Computed values

formula & space group & system & method & HSE06 adsorption energy of O [eV] & HSE06 adsorption energy of S [eV] & HSE06 adsorption energy difference ΔE_O* − ΔE_S* [eV] \\
\hline
Ba3GaN3 & P21/c & (100) surface & the study of adsorption in HSE06 (starting from r²SCAN+rVV10's structures) & 0.41 & -2.05 & 2.46 \\